- nitrided SiO2 film on the polar 4H-SiC surfaces, model's 3 C atoms bonded to three Si and one O in the 4H-SiC in a stack: PBEsol on HSE06 geometries (remark: atoms' shifts narrowly missed their lab check; one small model of the interface) mean initial-state C 1s binding-energy shift (relative to the mean line inside the 4H-SiC) 2.05 eV, lowest initial-state C 1s binding-energy shift (relative to the mean line inside the 4H-SiC) 1.97 eV, highest initial-state C 1s binding-energy shift (relative to the mean line inside the 4H-SiC) 2.18 eV